Calculated properties

SnMo$_{6}$S$_{8}$ (P2/m, no. 10) by DFT-r2SCAN => formation energy -0.54 eV per atom
Ni$_{3}$Cu$_{2}$Be$_{4}$Zn$_{2}$ (I4/mmm, no. 139) by DFT-r2SCAN (remark: the magnetic order is undecided) => maximum local magnetic moment 0.07 μB, saturation magnetization 0.02 T, absolute value of the spin polarization at E$_{F}$ 1 %, energy change from FM to the most stable non-FM ordering 0.0 meV per magnetic atom